Calculated properties

Crystal, Case, Functional, Remark, net Pt GPC at 300 °C [atoms/nm²], net Si GPC at 300 °C [atoms/nm²]
thermally activated ALD of PtSi using Pt(PF3)4/Si2Cl6/H2 cycles on PtSi(011) terminated by silicon (cell edges b < a < c), "doses: 10 Pa for 2 s then 100 Pa for 10 s then 100 Pa for 10 s, with 5 s purges", a mean-field microkinetic model on r2SCAN+rVV10//rev-vdW-DF2 (worse than guessing on published processes), "this model missed its lab check; growth from the precursor alone may be false; saturation is unsure, as dense layers rebuild the surface; self-limited growth, off the film's composition, with solid Pt5P2 favoured; not yet steady", 0.36, 0.00